According to r2SCAN+rVV10, the reaction Si2H6(g) → SiH3* + SiH3* (dissociative adsorption) at the two atoms of one dimer (bare Si and bare Si) on otherwise Br-covered Si(001)-2×1 (2.36 nm² cell) (remark: this method missed its lab check on barriers) has an E_a (relative to the adsorbed state) of 0.72 eV, an E_TS relative to separated reactants of 0.12 eV, a reverse activation energy of 2.64 eV and an energetic span of the reaction path (largest rise from any state to a later one) of 0.72 eV. According to optB88-vdW//r2SCAN+rVV10, the reaction C5H9O2* + H2O → tBuCOOH + OH* at a full inhibitor layer of pivalic acid (bound by tBuCOOH + OH* → C5H9O2* + H2O; 2.8 per nm²) on amorphous SiO2 with 4.1 OH per 100 Å² of surface (1.45 nm² cell) (remark: r2SCAN+rVV10 missed its lab check on layers' densities and losses; a higher saddle may lie on the way; one patch of a glass that a learned potential made; the slab has a lower form) has an activation energy E_a referenced to the adsorbed state of 0.85 eV and an E_TS relative to the separated reactants of 0.30 eV.